DFT-PBEsol gives the (110) facet of Al2AsBi (space group I-42d, No. 122) (thickness t = 6.4 Å) (remark: doubtful) an E_vac − E_F of 4.8 eV.